Formula; Space group; Theory; V/N [Å³ per atom]
BaPbCr2O5; #62; r2SCAN+U; 13.0